[optB88-vdW on rev-vdW-DF2 geometries] clean Al(111), ordered monolayer of the alcohol C10H5F17O (R-OH → RO* + ½ H2, R = 1H,1H,2H,2H-perfluorodecyl), 2.42 × 10¹⁴ molecules/cm², 1 per cell (remark: this kind of calculation missed its lab check; such changes were mostly too negative; noisy by about 0.05 eV; a thicker slab binds a little more weakly): ΔWF upon coating = -0.49 eV
[HSE06 hybrid DFT] MgZn₃Se₄ (space group P-43m), Sn_Zn, ordered alloy (remark: the host's gap may be too narrow): (2+/1+) charge transition level above the VBM = 1.28 eV, (2+/1+) charge transition level below the CBM = 1.36 eV, (1+/0) charge transition level above the VBM = 1.59 eV, (1+/0) charge transition level below the CBM = 1.05 eV
[PBEsol on rescaled r2SCAN geometries] scandium trialuminide (space group Pm-3m), freestanding 0.94-nm-thick (111)-oriented thin film, 4-monolayer film, J ∥ [10-1], 300 K (remark: not checked against measurements): ratio of electrical conductivity to that of the bulk for a common constant relaxation time = 0.372
[r2SCAN molecular dynamics] clean amorphous HfO₂ after addition of HCl at 0.8 nm⁻², recoil ejection of HfCl from the surface, 25.37 eV recoil of HfCl as a whole along the outward surface normal, 5 Hf-O bonds to the surface, Hf 2.21 Å below the highest atom, 1.19 nm² cell, 0 K, single trajectory, departing fragment = kicked atoms plus any ligands still attached, minus any atoms that broke away (remark: may be off, as the trajectory didn't conserve energy well; a learned potential made the glass): total on-site magnetic moment of the departing fragment's atoms at 244.3 fs = 0.00 μB, total on-site magnetic moment of the departing fragment's atoms at 283.3 fs = 0.00 μB, total on-site magnetic moment of the departing fragment's atoms at 322.3 fs = 0.00 μB, total on-site magnetic moment of the departing fragment's atoms at 378.46 fs = 0.00 μB